- Ba<sub>6</sub>MgIn<sub>2</sub> in C2/m: r²SCAN site moments (Mg) 0.06 μB, site moments (In) -0.06 μB
- ScPtZn2 in Fm-3m: r²SCAN reflectance (450 nm) 41 %, reflectance (550 nm) 57 %, reflectance (633 nm) 54 %, reflectance (650 nm) 52 %